DFT results

We ran r2SCAN on Rb6CaO4 (space group P63mc) and found that its energy spacing of the two uppermost valence bands is 0.08 eV.
We ran r2SCAN+rVV10 on WMo3Se8 (space group P-6m2) and found that its energy spacing of the two uppermost valence bands is 0.07 eV.
When Ag2AuPS4 (space group Fmm2) is calculated with r2SCAN, the energy spacing of the two uppermost valence bands is 0.19 eV.
We ran r2SCAN on AgAsSe2 (space group R-3m) and found that its energy spacing of the two uppermost valence bands is 0.59 eV.
When KLiSiAs2 (space group C2/m) is calculated with r2SCAN, the energy spacing of the two uppermost valence bands is 0.49 eV.
We ran r2SCAN on Dy3Cu3Sb4 (space group I-43d) and found that its energy spacing of the two uppermost valence bands is 0.00 eV.
We ran r2SCAN on Li2TlAgCl6 (space group R3) and found that its energy spacing of the two uppermost valence bands is 0.00 eV.
When indium diiodide (space group Pnna) is calculated with r2SCAN+rVV10, the energy spacing of the two uppermost valence bands is 0.00 eV.
When Rb2CeCu2Se4 (space group C2/m) is calculated with r2SCAN+rVV10, the energy spacing of the two uppermost valence bands is 0.23 eV.
We ran r2SCAN on Cd2OSe (space group I-42d) and found that its energy spacing of the two uppermost valence bands is 0.19 eV.
When CaTi2O2(PO4)2 (space group Fdd2) is calculated with r2SCAN, the energy spacing of the two uppermost valence bands is 0.34 eV.
When Tl2PaTaO8 (space group Cmmm) is calculated with r2SCAN, the energy spacing of the two uppermost valence bands is 0.06 eV.